DFT results

Formula  Symmetry  Case  Theory  Remark  Ionisation energy [eV]
orthorhombic Na2O2  No. 71  (011) slab  r2SCAN meta-GGA  -  3.08
NaNd3GeS7  P63  (10-10) surface  r2SCAN meta-GGA  4f levels left out  4.21